Calculated properties

formula & symmetry & case & functional & remark & result \\
\hline
Sn3TeSe3 & P21/m, no. 11 & - & LDA & - & calculated E_gap 0.00 eV \\
ScTiTaO6 & P42nm, no. 102 & - & GGA-PBEsol & - & lowest zone-centre optic mode frequency (negative when imaginary) 35.49 cm⁻¹; one-third of the trace of the high-frequency dielectric tensor 6.179; directionally averaged long-wavelength refractive index 2.486; birefringence (n_e − n_o) 0.141 \\
La2YRhPd2Sn3 & - & (010)-oriented slab, approximately 13 Å in thickness, {10-10}-oriented with respect to the parent hexagonal axes & HSE & - & calculated E_gap 0.00 eV \\
La2Pt4AlGe3 & P-4m2 & neutral La vacancy, 30-atom cell, from the pure elements & GGA-PBEsol & - & ΔE_f 4.46 eV \\
CaH4O2Br2 & C2/m & - & GGA-PBEsol & - & formation enthalpy -1.48 eV per atom \\
Pd5Ni (101) & P4/mmm, no. 123 & d_slab = 10.6 Å & MEAM (force field) & - & surface energy per unit area 1.67 J/m2 \\
Y9In3N2 & P-3m1, no. 164 & phosphorus-on-nitrogen substitution, 1 out of 4 & HSE & - & D(E) averaged from about 0.4 eV below to about 0.4 eV above E_F 0.629 states/eV per atom \\
beta-As2Te3 & R-3m, no. 166 & silver-on-tellurium substitution (3-fold site), 1 out of 21 & r2SCAN+D3(BJ) & - & cell length a 4.058 Å; c-axis lattice parameter 28.97 Å; average distance from the impurity site to the 3 nearest atoms 2.773 Å; ΔV/V (per-atom volumes) -2.056 % \\
AgAl3 & Pmmn & (100) surface, 7.3 Å film & vdW-DF-cx & - & E_vac − E_F 3.90 eV \\
Nb3CN2 & P-6m2 & F substituting for N (site 2 of 3), 1 in 16 & r2SCAN+D3(BJ) & - & energy of substitution 0.07 eV \\
ZrNbSn2S8 & Pm, no. 6 & aluminum-on-tin substitution (site 2 of 2), 1 out of 8 & r2SCAN+D3(BJ) & - & cell length a 6.393 Å; b 3.586 Å; c-axis lattice parameter 11.74 Å; average distance from the impurity site to the 6 nearest atoms 2.500 Å; ΔV/V (per-atom volumes) -0.988 % \\
RbPS3 & Immm & Sb substituting for P, 1 in 8 & r²SCAN & - & energy of substitution 1.25 eV \\
MgI2 & P3m1, no. 156 & freestanding sheet, 4-layer-thick film & rVV10 & - & E_vac − E_VBM 6.44 eV \\
La2Ni2Ga & Cmmm & (110) surface, 11.3 Å film & GGA-PBEsol & - & D(E) averaged from about 0.2 eV below to about 0.2 eV above E_F 0.800 states/eV per atom \\
Ba5Sr4Mg (101) & P4/mmm, no. 123 & d_slab = 17.2 Å & r2SCAN+SOC & - & E_vac − E_F 2.40 eV \\
RaCdSbF & P4/nmm, no. 129 & neutral cadmium antisite on the antimony site, 32 atoms/cell & r²SCAN & doubtful & total magnetization of the cell 1 Bohr magnetons; largest local magnetic moment (spin contribution) 0.167 Bohr magnetons \\